Calculated properties

Formula  Symmetry  Functional  Total magnetic moment per atom [μ_B/atom]
Re2I3Cl5  P2/c, #13  r²SCAN+rVV10  0.00
Ta2Re2Ga  R-3m  r²SCAN  0.00
CaSr2Br6  Pnnm, #58  r²SCAN+rVV10  0.00
SrEuRu4Ge4  P4/mmm  r²SCAN  0.00